When LaIn2Ga intermetallic in P4/mmm is calculated with r²SCAN, the 5d-projected local density of states at the Fermi level per eV per lanthanum atom is 0.64, the 4f-projected local density of states at the Fermi level per eV per lanthanum atom is 0.14, the 5s-projected local density of states at the Fermi level per eV per indium atom is 0.087, the 5p-projected local density of states at the Fermi level per eV per indium atom is 0.32, the 4s-projected local density of states at the Fermi level per eV per gallium atom is 0.10 and the 4p-projected local density of states at the Fermi level per eV per gallium atom is 0.37.

We ran r²SCAN on Y2MgPd intermetallic in P4/mmm and found that its nearest-neighbour Y–Pd distance is 3.04 Å and its nearest-neighbour Y–Mg distance is 3.31 Å.

When the rubidium copper vanadium chloride Rb2CuVCl6 in P-3m1 is calculated with r2SCAN+U+rVV10, the in-plane (ab) electron effective mass is 2.0 mₑ and the electron mass parallel to the c-axis is 1.2 mₑ.

When K2Mg5Pb3 in I4/mmm is calculated with r²SCAN, the σ_abs/V for a small spherical nanoparticle in water at λ = 400–700 nm is 9.6 μm²/μm³ and the σ_abs/V for a small spherical nanoparticle in water at λ = 700–1350 nm is 2.5 μm²/μm³.